DFT results

CuAlP2Se6 monolayer isostructural with monolayer CuInP2S6, polar-start relaxation, P pointing up; PBEsol with spin-orbit coupling (remark: not checked against measurements; another form is lower than the polar one); valence band maximum at the Γ point with respect to the top-surface vacuum level -5.253 eV; conduction band edge at Γ with respect to the vacuum level above the slab -3.900 eV
parallel bilayer of H-WTe2 on GaS in AbbA BcB stacking, stacking written from the bottom layer up, anion sites capitalized, lattice mismatch fully accommodated by strain; rev-vdW-DF2 (remark: not checked against measurements); absolute VBM position (referenced to the vacuum above) -4.946 eV; energy of the conduction band bottom with the top-side vacuum level set to zero -3.948 eV